Calculations on ordered W0.25Mo0.75 (P2/m, monoclinic) with SCAN yield an electronic DOS in a window of about ±0.2 eV centered on the Fermi energy of 0.509 states/eV per atom and an average Fermi velocity of 7.797 10⁵ m/s.
With r2SCAN+rVV10, we obtain for RuPdNiSi6 (P3m1) an electronic DOS in a window of about ±0.2 eV centered on the Fermi energy of 0.231 states/eV per atom.
With DFT (PBEsol), we obtain for zirconium niobium oxide (Zr2NbO6) (P-3m1, trigonal) an electronic DOS in a window of about ±0.2 eV centered on the Fermi energy of 0.664 states/eV per atom.
With DFT (PBEsol), we obtain for AuAg3In2 intermetallic (P-6m2, hexagonal) (biaxially strained by +3.6% in the (0001) plane, cell otherwise fixed) an electronic DOS in a window of about ±0.2 eV centered on the Fermi energy of 0.237 states/eV per atom, a strain-induced change in total energy of 32.87 meV atom⁻¹ and an average in-plane stress (tensile positive) of 7.298 GPa.
Calculations on GeHg2SnO5 (P3m1, trigonal) (pressurized to 4.5 GPa) with WC yield an electronic DOS in a window of about ±0.2 eV centered on the Fermi energy of 0.156 states/eV per atom.
Calculations on Co3NiCu2 intermetallic (Cm, monoclinic) (uniaxial [010] strain of -2%) with DFT (PBE) yield an electronic DOS in a window of about ±0.2 eV centered on the Fermi energy of 1.004 states/eV per atom, a spin polarization near the Fermi level of -68.04 %, a largest local magnetic moment (spin contribution) of 1.665 Bohr magnetons, a strain-induced change in total energy of 3.178 meV atom⁻¹ and a uniaxial tensile stress (negative in compression) of -4.508 GPa.
With DFT (PBEsol), we obtain for Fe6PtAu intermetallic (P4/mmm, tetragonal) an electronic DOS in a window of about ±0.2 eV centered on the Fermi energy of 0.996 states/eV per atom, a spin polarization near the Fermi level of -59.65 %, a polycrystalline shear modulus in the Voigt-Reuss-Hill approximation of 66.90 GPa, a Young's modulus E in the Hill approximation of 179.9 GPa, an elastic tensor component C11 of 236.7 GPa and an elastic tensor component C12 of 165.0 GPa.
Calculations on hafnium tungsten molybdenum nitride (Hf2WMoN4) (C2/m, monoclinic) (pressurized to 4.5 GPa) with MS2 yield an electronic DOS in a window of about ±0.2 eV centered on the Fermi energy of 0.234 states/eV per atom.
Calculations on ZrNb2MoN4 (Cm) with DFT (PBEsol) yield an electronic DOS in a window of about ±0.2 eV centered on the Fermi energy of 0.306 states/eV per atom.
Calculations on Mg2Cd intermetallic (Cmcm, orthorhombic) (uniaxial [010] strain of +1.6%) with DFT (PBE) yield an electronic DOS in a window of about ±0.2 eV centered on the Fermi energy of 0.331 states/eV per atom, a strain-induced change in total energy of 1.110 meV atom⁻¹ and a uniaxial tensile stress (negative in compression) of 1.010 GPa.
With DFT (PBE), we obtain for ZrTi3Si2Ge2 (Pm, monoclinic) ((001) biaxial strain, ε = -1.5%) an electronic DOS in a window of about ±0.2 eV centered on the Fermi energy of 0.395 states/eV per atom.
Calculations on CaMnS3 (P63mc) with DFT (PBE) (remark: doubtful) yield an electronic DOS in a window of about ±0.2 eV centered on the Fermi energy of 0.172 states/eV per atom and a spin polarization near the Fermi level of -44.53 %.
Calculations on Cr3Si-type Nb3Pt (uniaxial [110] strain of +2%) with DFT (PBEsol) yield an electronic DOS in a window of about ±0.2 eV centered on the Fermi energy of 1.206 states/eV per atom, a strain-induced change in total energy of 4.075 meV atom⁻¹ and a uniaxial tensile stress (negative in compression) of 4.104 GPa.
Calculations on niobium chromium nitride (Nb3CrN4) (C2/m, monoclinic) with DFT (PBE) (remark: not the ground state) yield an electronic DOS in a window of about ±0.2 eV centered on the Fermi energy of 0.496 states/eV per atom, a spin polarization near the Fermi level of 21.34 % and a largest local magnetic moment (spin contribution) of 2.237 Bohr magnetons.
With r2SCAN meta-GGA, we obtain for Ni3Fe intermetallic (C2/m, monoclinic) an electronic DOS in a window of about ±0.2 eV centered on the Fermi energy of 0.999 states/eV per atom, an average Fermi velocity of 3.041 10⁵ m/s, a spin polarization near the Fermi level of -71.59 % and a largest local magnetic moment (spin contribution) of 3.028 Bohr magnetons. Measurements on Ni3Fe (phase not stated) find an ordered moment of 2.97 μB (for Fe, ordered alloy, order about 0.9 assumed, neutron diffraction).
With DFT (PBE), we obtain for MnCoNi6 intermetallic (P4/mmm, tetragonal) an electronic DOS in a window of about ±0.2 eV centered on the Fermi energy of 1.158 states/eV per atom, a spin polarization near the Fermi level of -66.11 % and a largest local magnetic moment (spin contribution) of 3.374 Bohr magnetons.